Computed values

* Ta2W(001) [I4/mmm], 4.9 Å film: mBEEF (remark: doubtful: it includes the strain energy of another functional's geometry) surface energy per unit area 2.73 J/m²
* CaGeO3(001) [C2/c], 10.7 Å film: SevenNet-0 (machine-learned potential) surface energy per unit area 0.74 J/m²
* CsIBr2(11-20) [R-3m], 9.6 Å film: HSE06 surface energy per unit area 0.05 J/m²
* MnFe2Ni [P3m1], (11-20) surface, 3.7 Å film: HSE12s (remark: doubtful: it includes the strain energy of another functional's geometry) surface energy per unit area 1.06 J/m²
* La3Si2C2(100) [I4/mmm], 9.5 Å film: r²SCAN+SOC (remark: doubtful: it includes the strain energy of another functional's geometry) surface energy per unit area 1.26 J/m²
* MoRuIrO6(11-20) [P3m1], 6.9 Å film: r2SCAN (remark: doubtful) surface energy per unit area 1.48 J/m²
* MgPd2As(001) [Cmcm], 3.6 Å film: r2SCAN surface energy per unit area 1.35 J/m²
* TiCoGa2(001) [Cmcm], 9.2 Å film: PBEsol surface energy per unit area 1.97 J/m²